Computed values

Crystal  Symmetry  System  Theory  Remark  Result
Ge–O bond cleavage in Ge(OGeH3)2(OH)-OGeH3 (a cluster model of GeO2) by H3PO4 in aqueous solution  -  associative pathway, 3 additional explicit waters, etchant concentration 1 mol/L  PBE0-D3(BJ)/SMD//B3LYP-D4  this method missed its lab check; the change with temperature is unreliable  log10 of the Eyring rate per bond in s⁻¹ (80 °C, 1 mol/L of etchant) 5.8; log10 of the Eyring rate per bond in s⁻¹ (160 °C, 1 mol/L of etchant) 4.7
amorphous HfO2 on an amorphous InGaZn4O7 substrate  -  O atom (bonded to 1 H at 1.00 Å, 1 Zn at 1.99 Å and 1 In at 2.08 Å; bonded to the added H; 2.1 Å into the amorphous InGaZn4O7 from the interface) at N on O's site with added H (charge +6; 4.0 Å into the amorphous InGaZn4O7 from the interface) in a stack  HSE06 ΔSCF  atoms' shifts narrowly missed their lab check; one small model of the interface; includes a wider rearrangement of the stack; an unsure alignment; atoms move off their sites  core-level O 1s binding-energy shift (relative to the mean line inside the amorphous InGaZn4O7 without the defect) 1.45 eV
IrSi  Pnma  Re on Ir's site, rich limits set by the pure elements or spontaneous vacancies, ignoring other compounds  RPBE on r²SCAN geometries  not checked against measurements  solution energy (Ir-rich, Re from bulk Re) 1.40 eV; solution energy (Si-rich, Re from bulk Re) 0.07 eV
HfZrO4  Cmmm  interstitial B  DD-RSH-CAM  a lower state may be missing; a charge may not be stable; the carriers may be the host's own; this method missed its lab check  transition level below conduction band (-3/-4) 0.64 eV
zinc-blende boron phosphide  F-43m, cubic  sodium substitutional on boron (Na_B), q = +1, spin 1/2, with off-center relaxation of Na, defects at 1×10²⁶ m⁻³, phonon-electron scattering omitted  r²SCAN + T-matrix and Boltzmann transport  this method missed its lab check on dopants that give free carriers; leaves out scattering by the defect's spin or reorientation; rough, as its spin state depends on the k-points; rough, as an atom is too loosely held to be harmonic; its structure depends on the supercell's size  mean phonon-defect scattering rate (1.5 THz) 220 ns⁻¹; mean phonon-defect scattering rate (2 THz) 20 ns⁻¹; mean phonon-defect scattering rate (3 THz) 86 ns⁻¹; mean phonon-defect scattering rate (4 THz) 18 ns⁻¹; mean phonon-defect scattering rate (6 THz) 100 ns⁻¹; mean phonon-defect scattering rate (8 THz) 140 ns⁻¹
wurtzite BeO  P63mc  F migration by the vacancy mechanism, path: the lowest for long-range travel within one plane, on O's site, paired with a vacancy of O, charge +1  DFT-r2SCAN  a rival form or path lies close; not checked against measurements  migration barrier at a hydrostatic volume change of -1.5% 4.537 eV; migration barrier at a hydrostatic volume change of +1.5% 4.360 eV; migration barrier at -2% biaxial strain in the (001) plane 4.689 eV; migration barrier at +2% biaxial strain in the (001) plane 4.238 eV; migration barrier at -1% strain under uniaxial stress along [100] in the most favourable orientation 4.457 eV; migration barrier at +1% strain under uniaxial stress along [100] in the most favourable orientation 4.388 eV
Ta_4 on clean RuAl(110)  -  lowest-energy geometry found, no chemical reaction with the support  r²SCAN+rVV10  this method missed its lab check; the program warned about an electronic state; the slab's magnetism may be an artefact  binding energy per atom against isolated adatoms (positive if bound) -0.04 eV; energy to detach one atom as an isolated adatom 0.07 eV; energy per atom relative to the bulk metal 0.80 eV; binding energy per atom against free atoms (positive if bound) 7.50 eV; energy to split into adsorbed clusters of 2 and 2 atoms 0.90 eV
the reaction H2O2* → 2 OH* on Ir(111) precovered with 1.9 hfac per nm²  -  1.61 nm² cell, hfac: hexafluoroacetylacetonate  harmonic transition-state theory on r²SCAN+rVV10//rev-vdW-DF2  the same calculation in rev-vdW-DF2 missed its lab check on clean surfaces' barriers; an adsorbed state may be short-lived; the saddle has no imaginary mode on a rigid slab; the saddle is mainly another motion than the bond's breaking  log10 of the forward rate constant in s⁻¹ (200 °C) 12.5; log10 of the forward rate constant in s⁻¹ (300 °C) 12.5; log10 of the forward rate constant in s⁻¹ (400 °C) 12.4
a-SiO2 with 2.1 OSiMe3/nm² and 2.1 OH/nm²  -  surface C atom (bonded to 3 H, and to O of the adsorbate; 1.0 Å below the adsorbate-free surface's top heavy atom) beside reacted O2 (turned into CH3O2 (with CH3 from the slab, on Si)), coverage = 0.69/nm2  HSE06 ΔSCF on r²SCAN+rVV10 geometries  its lab check passed, but had no case like this; one small patch, and a learned potential made the glass; the surface is metastable, as it has a lower form; other products may be lower  core-level C 1s binding energy (from the vacuum level of the adsorbate-free surface, calibrated to one measured line) 291.31 eV
diamond cubic silicon  -  gold-antimony pair (Au_Si–Sb_Si), charge 0, spin 1, about C3v symmetry, nucleus: Si with 4 Si at 2.34 to 2.36 Å, 5.85 Å from the atom with the most spin, mean of 3 alike  DFT-HSE06  the ground state is unsure; the isotropic part lacks core polarization  principal ²⁹Si hyperfine value (smallest in size) -4.70 MHz; principal ²⁹Si hyperfine value (middle in size) -4.84 MHz; principal ²⁹Si hyperfine value (largest in size) -8.90 MHz
RhAl  Pm-3m  Co migration by the vacancy mechanism, on Al's site, paired with a vacancy of Al  DFT-r2SCAN  not checked against measurements  solute-vacancy binding energy (positive if they attract) -0.09 eV
α-Al2O3  R-3c  interstitial Ta, charge +1, spin 1, about S6 symmetry, nucleus: Al with 6 O at 1.83 to 1.98 Å, 3.69 Å from the atom with the most spin, mean of 6 alike  PBEsol on HSE06 geometries  the isotropic part lacks core polarization  isotropic ²⁷Al hyperfine coupling a 8.71 MHz; axial ²⁷Al hyperfine coupling b (A∥ = a + 2b) 0.63 MHz